Calculated properties

interstitial O in amorphous InGaZnO4 of low density (4.75 g/cm³), mean over sites by HISS + transition-state theory with r2SCAN prefactors (remark: a learned potential made the glass; not checked against measurements; a lower hop is often missed) → log10 of the lowest-barrier hop's rate per second (charge -2, the spare oxide ion moves on, at 100 °C) 2.4, log10 of the lowest-barrier hop's rate per second (charge -2, the spare oxide ion moves on, at 250 °C) 5.4, log10 of the lowest-barrier hop's rate per second (charge -2, the spare oxide ion moves on, at 400 °C) 7.1
oxygen vacancy in amorphous indium–gallium–zinc oxide (In:Ga:Zn atomic ratio 1:3:2), mean over sites by HISS + transition-state theory with r2SCAN prefactors (remark: a learned potential made the glass; not checked against measurements; in r2SCAN it would probably ionise first at some sites; a larger cell would probably lower r2SCAN's barrier at some sites) → log10 of the lowest-barrier hop's rate per second (charge 0, the vacancy moves, at 100 °C) -7.8, log10 of the lowest-barrier hop's rate per second (charge 0, the vacancy moves, at 250 °C) -1.6, log10 of the lowest-barrier hop's rate per second (charge 0, the vacancy moves, at 400 °C) 1.8
O at an interstitial site in amorphous In-Zn oxide (In:Zn = 1:3 at. ratio), mean over sites by HSE06 + transition-state theory with r2SCAN prefactors (remark: a learned potential made the glass; not checked against measurements; it may sooner change its charge at most sites; a lower hop is often missed) → log10 of the lowest-barrier hop's rate per second (charge 0, the O-O bond passes to another pair of O, at 100 °C) -6.2, log10 of the lowest-barrier hop's rate per second (charge 0, the O-O bond passes to another pair of O, at 250 °C) -0.7, log10 of the lowest-barrier hop's rate per second (charge 0, the O-O bond passes to another pair of O, at 400 °C) 2.4
F on O's site in amorphous Ga-Zn oxide (Ga:Zn = 5:1), mean over sites by HISS + transition-state theory with r2SCAN prefactors (remark: a learned potential made the glass; not checked against measurements; a lower hop is often missed; one hop doesn't show how mobile it is) → log10 of the lowest-barrier hop's rate per second (charge +1, F moves to another place, at 100 °C) -4.9, log10 of the lowest-barrier hop's rate per second (charge +1, F moves to another place, at 250 °C) 0.3, log10 of the lowest-barrier hop's rate per second (charge +1, F moves to another place, at 400 °C) 3.2
an interstitial N2 molecule in amorphous In-Ga-Zn oxide (In:Ga:Zn = 5:1:6), mean over sites beside voids by HISS + transition-state theory with r2SCAN prefactors (remark: a learned potential made the glass; not checked against measurements; a lower hop is often missed; one hop doesn't show how mobile it is) → log10 of the lowest-barrier hop's rate per second (charge 0, N2 moves to another place, at 100 °C) -11.3, log10 of the lowest-barrier hop's rate per second (charge 0, N2 moves to another place, at 250 °C) -4.3, log10 of the lowest-barrier hop's rate per second (charge 0, N2 moves to another place, at 400 °C) -0.4
interstitial O in a non-crystalline In-Ga-Zn mixed oxide (In:Ga:Zn = 10:1:1 by moles of metal), mean over sites by r2SCAN + transition-state theory (remark: a learned potential made the glass; not checked against measurements; it may sooner change its charge at most sites; a lower hop is often missed) → log10 of the lowest-barrier hop's rate per second (charge 0, the O-O bond passes to another pair of O, at 100 °C) -0.6, log10 of the lowest-barrier hop's rate per second (charge 0, the O-O bond passes to another pair of O, at 250 °C) 3.3, log10 of the lowest-barrier hop's rate per second (charge 0, the O-O bond passes to another pair of O, at 400 °C) 5.5
Cl_O in amorphous In-Ga-Zn-O (In:Ga:Zn = 1:1:4), mean over sites by DD-PBE0 + transition-state theory with r2SCAN prefactors (remark: a learned potential made the glass; not checked against measurements; a lower hop is often missed; one hop doesn't show how mobile it is) → log10 of the lowest-barrier hop's rate per second (charge +1, Cl moves to another place, at 100 °C) -5.2, log10 of the lowest-barrier hop's rate per second (charge +1, Cl moves to another place, at 250 °C) -0.1, log10 of the lowest-barrier hop's rate per second (charge +1, Cl moves to another place, at 400 °C) 2.8
an O vacancy holding one H in amorphous In-Hf-Zn oxide (In:Hf:Zn = 3:1:2), mean over sites by r2SCAN + transition-state theory (remark: a learned potential made the glass; not checked against measurements) → log10 of the lowest-barrier hop's rate per second (charge +1, H moves among the metals, at 100 °C) -2.5, log10 of the lowest-barrier hop's rate per second (charge +1, H moves among the metals, at 250 °C) 2.0, log10 of the lowest-barrier hop's rate per second (charge +1, H moves among the metals, at 400 °C) 4.5
one H trapped in an O vacancy in amorphous In2O3, mean over sites by HSE06 (relaxed in HSE06) + transition-state theory with r2SCAN prefactors (remark: a learned potential made the glass; not checked against measurements; in r2SCAN it would probably ionise first at some sites) → log10 of the lowest-barrier hop's rate per second (charge +1, H moves among the metals, at 400 °C) 0.3